PBEsol predicts that tetragonal MnRu4Pb3 in I4/mmm (biaxially strained by +1.6% in the (001) plane) has a density of states within about 0.4 eV of the Fermi level of 0.670 states/eV per atom, a largest spin moment on one atom of 3.504 μB, an energy relative to the unstrained cell of 6.949 meV/atom and a mean in-plane stress, positive in tension of 4.199 GPa.

PBEsol gives TaGeNi12Ga2 in I4/mmm (-4.5% biaxial strain in the (001) plane) a density of states within about 0.4 eV of the Fermi level of 0.725 states/eV per atom, an energy relative to the unstrained cell of 41.29 meV/atom and a mean in-plane stress, positive in tension of -14.89 GPa.

r2SCAN+SOC predicts that orthorhombic La2BiTe in Cmme has a density of states within about 0.4 eV of the Fermi level of 0.524 states/eV per atom and an energy relative to the I41/amd order of 1.809 meV/atom.

r2SCAN gives tetragonal La3Ni2S6 in I4/mmm (biaxially strained by -1.2% in the (001) plane) a density of states within about 0.4 eV of the Fermi level of 0.435 states/eV per atom, an energy relative to the unstrained cell of 3.692 meV/atom and a mean in-plane stress, positive in tension of -2.289 GPa.